With DFT-LDA, we obtain for Bi2 Ca3 In6 Sb1 (C2/m) a formation energy of -0.5 eV per atom.
With LAK, we obtain for C1 S2 Se1 Y4 (P2/m) (remark: doubtful: it includes the strain energy of another functional's geometry) a formation energy of -1.8 eV per atom.
With SCAN, we obtain for Cu1 Mo1 Ti1 (P4/nmm) (remark: doubtful: it includes the strain energy of another functional's geometry) a formation energy of -0.2 eV per atom.
With GGA-PBEsol, we obtain for In5 Ir4 Mg3 (P4̄3m) a formation energy of -0.2 eV per atom.
With LAK, we obtain for Ga3 Ni2 Sr1 (P6/mmm) a formation energy of -0.4 eV per atom.
Calculations on Ga2 In3 P2 Sb3 (R3m) with r²SCAN yield a formation energy of -0.2 eV per atom.
Calculations on Cd1 Mg2 S1 Se3 Zn1 (Cm) with r2SCAN+D3(BJ) yield a formation energy of -1.2 eV per atom.
Calculations on Mg2 Pd1 Pt1 (Cmmm) with GGA-PBEsol yield a formation energy of -0.8 eV per atom.
With SevenNet-0 (machine-learned potential), we obtain for B2 O4 S1 Se1 Y2 (Cm) a formation energy of -2.5 eV per atom.
With PET-OMat-S (machine-learned potential), we obtain for Hf1 Ni2 Pt4 Zr1 (I4/mmm) a formation energy of -0.9 eV per atom.
Calculations on Nb1 Si1 (Cmcm) with r²SCAN yield a formation energy of -0.6 eV per atom.
Calculations on Zn2Ge2P3Sb (C2) with HSE yield a formation energy of -0.2 eV per atom.
Calculations on ScHfZnIn (P4mm) with rev-vdW-DF2 yield a formation energy of -0.3 eV per atom.
With PET-OMat-S (machine-learned potential), we obtain for Mo1 Nb3 Ru2 (Cmmm) a formation energy of -0.2 eV per atom.
Calculations on Cl6 In2 Mg1 Pb1 (R3) with WC (remark: doubtful: it includes the strain energy of another functional's geometry) yield a formation energy of -1.2 eV per atom.
With GGA-PBEsol, we obtain for Co1 Ge2 Ni1 Si2 (R3m) a formation energy of -0.4 eV per atom.
Calculations on Ag6Ga (C2/m) with rev-vdW-DF2 (remark: doubtful: it includes the strain energy of another functional's geometry) yield a formation energy of 0.0 eV per atom.
With SCAN, we obtain for Al2 Ba1 Mg6 (P4/mmm) a formation energy of -0.1 eV per atom.
With HSE, we obtain for Ba1 S1 (P6₃/mmc) (remark: doubtful: it includes the strain energy of another functional's geometry) a formation energy of -2.2 eV per atom. As measured, Ba1 S1 (Fm-3m) has a formation enthalpy of -111.2 kcal/mol (291 K).
With DFT-LDA, we obtain for Pb3O4 (P21/c) a formation energy of -1.2 eV per atom. Measurements on Pb3O4 (tetragonal, P42/mbc) find a formation enthalpy of -734.7 kJ/mol (298 K).
Calculations on NaAgF2 (R-3m) with DFT-LDA yield a formation energy of -1.9 eV per atom.
Calculations on La3LuLi4O4 (I4mm) with GGA-PBEsol yield a formation energy of -1.9 eV per atom.
With HSE, we obtain for Fe1 Ga2 (Fddd) a formation energy of 0.4 eV per atom.
With PET-OMat-S (machine-learned potential), we obtain for Ge1 Si1 Ta1 (P3₂12) a formation energy of -0.3 eV per atom.
With DFT-LDA, we obtain for Ca1 O6 W1 Zn2 (R3) (remark: doubtful: it includes the strain energy of another functional's geometry) a formation energy of -2.4 eV per atom.
Calculations on Au4 Cs3 Rb1 (Pm3̄m) with r2SCAN-L yield a formation energy of -0.4 eV per atom.
With rVV10, we obtain for Cd1 I6 Pb2 (C2/m) a formation energy of -1.0 eV per atom.
Calculations on Ge2 Ta1 V2 Zr1 (P4mm) with LAK (remark: doubtful: it includes the strain energy of another functional's geometry) yield a formation energy of -0.5 eV per atom.
Calculations on Ag1 Al1 Y1 (P6₃/mmc) with OFR2 yield a formation energy of -0.4 eV per atom.
Calculations on MgGeP2 (I-42d) with optB88-vdW (remark: doubtful: it includes the strain energy of another functional's geometry) yield a formation energy of -0.4 eV per atom.
Calculations on Ag4 Au1 Ni1 (P4/mmm) with r2SCAN+rVV10 yield a formation energy of 0.1 eV per atom.
Calculations on ZrTiSi2O8 (C222) with r2SCAN+D3(BJ)-ATM yield a formation energy of -3.1 eV per atom.